First-principles data

formula  symmetry  system  theory  remark  result
Ba4Pd2TiO8  Immm  -  HSE06  -  cell volume per atom 15 A^3/atom
TiNi6Pt4ZnAl8  I-4  -  r²SCAN  -  E_f -0.8 eV atom⁻¹
Sc4C3  R-3m  -  r2SCAN+rVV10  -  shear modulus 62 GPa; Young's modulus E 157 GPa
BaRhPdInPb  P4/nmm  -  r²SCAN  -  cell volume per atom 25 A^3/atom
Zn3BeS4  I-42m  -  HSE06  -  calculated energy gap 4.1 eV
CoNi2Si3  Cmmm  -  r²SCAN  the magnetic order is undecided  magnetization M 0.1 μB/atom
Ag11Cu4Ta4SbTe20  P-4  -  HSE06  -  calculated energy gap 0.0 eV
Ba6SbO4(AsO4)3  R3m  neutral oxygen vacancy (V(O)), O-rich conditions  r²SCAN  -  E_form 2.0 eV